r²SCAN predicts that Co5Ni2Pt (Pmmn) has a formation energy of 0.0 eV/atom.
r2SCAN+U predicts that CrRhO4 (I41md) has a formation energy of -1.6 eV/atom.
r2SCAN+rVV10 predicts that Li2AgReCl8 (P2/m) has a formation energy of -1.2 eV/atom.
r2SCAN+U gives Ba3CuTi2O8 (C2/m, monoclinic) a formation energy of -2.9 eV/atom.